DFT results

Calculations on tantalum(IV) sulfide (TaS2) (space group No. 166) with r²SCAN+D3(BJ) yield a density of states within about 0.4 eV of the Fermi level of 0.447 states/eV per atom.

Calculations on a neutral Zn vacancy in Mg3La4Zn (space group P4/mmm) (32-atom cell) with r²SCAN yield a density of states within about 0.4 eV of the Fermi level of 0.991 states/eV per atom.